Compound & Space group & Case & Functional & Remark & Electron effective mass [mₑ] \\
\hline
orthorhombic Cd2Be2S3Se & Pmm2 & - & MS2 & - & 0.24 \\
monoclinic yttrium tantalate & P2_1 & +2.4% biaxial (001) strain at constant perpendicular cell length & GGA-PBE & - & 1.55 \\
Ba3In2O6 & I4/mmm & -2.4% biaxial strain in the (100) plane, other dimensions held & DFT-LDA & - & 0.32 \\
tetragonal Li4SrSe2Br2 & P4/mmm & [110] axis strained uniaxially by +1.5% & GGA-PBE & doubtful & 0.45 \\